Formula & System & Functional & Remark & Defect formation enthalpy ΔH$_{f}$ [eV] \\
\hline
copper & neutral N$_{i}$, 27-atom supercell, referenced to the pure elements & r2SCAN & doubtful & 1.98 \\